adsorbed Ni(CH<sub>3</sub>N(CH<sub>3</sub>)CH<sub>2</sub>C(CH<sub>3</sub>)O) fragment on the Al-terminated (10-11) facet of Ni<sub>2</sub>Al<sub>3</sub> by rev-vdW-DF2 → maximum C–N bond distance in the adsorbate 1.50 Å
Mo((CH3)3CN)2(N(CH3)2)2 adsorbed on Si-terminated tetragonal MoSi2(112) precovered with 19.4 Mo per nm², 1.65 nm² cell by rev-vdW-DF2 (remark: an adsorbed state may be short-lived) → maximum C–N bond distance in the adsorbate 1.51 Å, C–H bond length in the adsorbate 1.15 Å
Al(N(CH3)2)2(iPr-amd) adsorbed on Al/Cu-terminated θ-CuAl2(101), iPr-amd: N,N'-diisopropylacetamidinate by rev-vdW-DF2 → maximum C–N bond distance in the adsorbate 1.49 Å